compound  symmetry  system  functional  E_surf [J m⁻²]
SrAgCuSi  R3m  (11-20) facet, 6.3 Å thick layer  LDA  1.04
NiAl4  I4/m  (110) surface, 8.6 Å film  PBE  0.69